Computed values

Q: What does LDA give for the (11-20) surface of HfTiNi2 (R-3m) (8.3 Å film)?
A: The average DOS within approximately ±0.2 eV of the Fermi level is 1.029 states/eV per atom.

Task: estimate the SOGGA result for a neutral Sb-on-Bi antisite in Ga2SbBi (P-4m2) (32-atom cell, from the pure elements).
Answer: ΔE<sub>f</sub> -0.34 eV

Q: What does AM05 give for SrIr<sub>2</sub>Ge<sub>2</sub> (I4/mmm)?
A: The average DOS within approximately ±0.4 eV of the Fermi level is 0.292 states/eV per atom.

Q: What does PBEsol give for Li<sub>2</sub>SrO<sub>2</sub> (P-3m1)?
A: The K<sub>0</sub> is 84 GPa.

Task: estimate the r2SCAN result for Ca<sub>Hf</sub> in hafnium disilicide (HfSi<sub>2</sub>) (C2/c) (1 in every 10 substituted).
Answer: length of lattice vector a 3.678 Å, lattice parameter b 14.81 Å, cell length c 3.643 Å, mean distance between the dopant and its 10 nearest neighbours 2.847 Å and change in average atomic volume 2.151 %

Q: What does PET-OMat-S (machine-learned potential) give for BaTiNiAs2 (I-4m2)?
A: The formation energy from the elements is -0.88 eV/atom.

Q: What does LDA give for Sb<sub>Ge</sub> in potassium germyl (KGeH<sub>3</sub>) (P2<sub>1</sub>/m) (1 in every 6 substituted) (remark: doubtful: the moment doesn't fit the electron count, so bands are partly filled on this k-mesh)?
A: The total spin moment per cell is 0.753 μ_B and the largest single-site spin moment (m<sub>max</sub>) is 0.240 μ_B.

Task: estimate the LDA result for the (001) facet of CaCoF<sub>4</sub> (I4<sub>1</sub>/a) (film thickness 10.9 Å).
Answer: net magnetization 0.50 Bohr magnetons per atom

Task: estimate the PBEsol result for the (001) facet of Pd<sub>3</sub>AuSn (C2/c) (film thickness 6.9 Å).
Answer: E<sub>vac</sub> − E<sub>F</sub> 4.94 eV

Q: What does MS-PBEl give for a two-dimensional (2D) nanosheet of diindium pentatelluride(II) (3-layer slab)?
A: The VBM depth below vacuum is 5.00 eV.

Task: estimate the rVV10 result for TiPtS<sub>4</sub> (P-3m1).
Answer: average DOS within approximately ±0.4 eV of the Fermi level 0.261 states/eV per atom

Q: What does PBEsol give for Ca3Zn2As4 (C2/m)?
A: The mean atomic volume is 21.5 Å3/atom.

Q: What does r2SCAN give for the (11-20) facet of Hf<sub>4</sub>AuZnC<sub>2</sub> (P-6m2) (film thickness 4.9 Å)?
A: The ⟨d<sub>NN</sub>⟩ is 2.307 Å, the slab thickness between the outermost nuclei is 3.744 Å and the shortest interatomic distance is 2.121 Å.

Task: estimate the r2SCAN result for Sn<sub>B</sub> (site 1 of 2) in manganese tetraborate (MnB<sub>4</sub>O<sub>7</sub>) (Cmcm) (1 in every 16 substituted).
Answer: largest single-site spin moment (m<sub>max</sub>) 4.568 μ_B

Q: What does HSE06 give for the (11-20) facet of WC-type hafnium monosulfide (P-6m2) (film thickness 10.1 Å)?
A: The calculated energy band gap is 0.00 eV.

Task: estimate the r2SCAN result for ZnTaVO<sub>6</sub> (Cm) (remark: doubtful).
Answer: calculated energy band gap 2.42 eV

Q: What does MACE-MPA-0 (machine-learned potential) give for Ag<sub>2</sub>CdSnS<sub>3</sub>Se (Cm)?
A: The formation energy from the elements is -0.35 eV/atom.

Q: What does HSE06 give for N<sub>O</sub> (4-fold site) in Zr<sub>3</sub>TiO<sub>8</sub> (P-43m) (doped with 12.5% nitrogen)?
A: The calculated maximum bandgap in the neighbourhood of the Fermi energy is 3.348 eV, the calculated HOMO-LUMO energy gap ΔE<sub>HL</sub> is 0.000 eV, the total spin moment per cell is 1 μ_B and the largest single-site spin moment (m<sub>max</sub>) is 0.495 μ_B.

Q: What does HSE06 give for Ba<sub>5</sub>Ag (P4/mmm) (remark: doubtful: it includes the strain energy of another functional's geometry)?
A: The formation energy from the elements is -0.05 eV/atom.

Q: What does DD-RSH-CAM give for neutral V<sub>Ge</sub> (site 2 of 2) in Si<sub>3</sub>CGe<sub>2</sub> (C222<sub>1</sub>) (calculated in a cell of 24 atoms)?
A: The calculated HOMO-LUMO energy gap ΔE<sub>HL</sub> is 0.164 eV.

Q: What does LDA give for hafnium germanate (HfGeO<sub>4</sub>) (I4<sub>1</sub>/amd)?
A: The average electron effective mass is 0.46 m₀.

Task: estimate the HSE06 result for Ag<sub>2</sub>CdGeTeS<sub>3</sub> (P1).
Answer: mean bond length at the S site for 4-fold coordination 2.503 Å

Q: What does PBEsol give for IrSn4 (P4/nbm)?
A: The average DOS within approximately ±0.2 eV of the Fermi level is 0.341 states/eV per atom.

Task: estimate the HISS result for the (110) facet of yttrium hexaboride (YB<sub>6</sub>) (Pm-3m) (film thickness 11.5 Å).
Answer: average DOS within approximately ±0.2 eV of the Fermi level 0.119 states/eV per atom

Task: estimate the vdW-DF3-opt2 result for the (001) facet of PtCu<sub>2</sub> (I4<sub>1</sub>/amd) (film thickness 22.3 Å).
Answer: E<sub>vac</sub> − E<sub>F</sub> 5.56 eV

Task: estimate the PBEsol result for Pb<sub>Cr</sub> in TaCr<sub>2</sub> (Fd-3m) (1 in every 16 substituted).
Answer: average DOS within approximately ±0.4 eV of the Fermi level 0.941 states/eV per atom

Q: What does MACE-MPA-0 (machine-learned potential) give for PdIn<sub>2</sub> (I4/mcm) (remark: without LO-TO splitting)?
A: The top zone-centre optical mode is 179 cm-1.

Task: estimate the r2SCAN result for a neutral C interstitial in MoN (Pm-3m) (24-atom cell).
Answer: average DOS within approximately ±0.4 eV of the Fermi level 0.330 states/eV per atom

Q: What does PBEsol give for the (110) facet of Ca<sub>3</sub>Pd<sub>2</sub>Ag (P4/mmm) (film thickness 5.0 Å)?
A: The E<sub>vac</sub> − E<sub>F</sub> is 2.64 eV.

Task: estimate the LDA result for the (100) surface of CeRh2Ge2 (I4/mmm) (4.1 Å film).
Answer: E<sub>vac</sub> − E<sub>F</sub> 4.26 eV

Task: estimate the rVV10 result for a sheet of Hf2PSe2 (R-3m) (3 layers).
Answer: calculated energy band gap 0.00 eV

Task: estimate the r2SCAN result for Co<sub>6</sub>Hf<sub>2</sub>ZrSi<sub>6</sub> (C2/m).
Answer: average DOS within approximately ±0.4 eV of the Fermi level 0.481 states/eV per atom